First-principles data

Crystal, Case, Theory, Smallest Sb-Sb separation within the cluster [Å], Nearest-neighbour distance to surface H [Å], "net atomic charge summed over the cluster, Bader method [e]", sum of the Hirshfeld spin moments of the cluster atoms [μ_B], "Binding energy of the cluster to the surface, relative to the free cluster in the same frozen geometry (positive if bound) [eV]"
Sb_6 on fully CH3-terminated Si(111) (one CH3 on each top Si atom), most favorable stacked or standing-up configuration, r2SCAN+rVV10, 2.85, 3.16, 0.04, 0.0, 0.61